With GGA-PBE, we obtain for CrB-type BNb a formation energy of -0.82 eV per atom.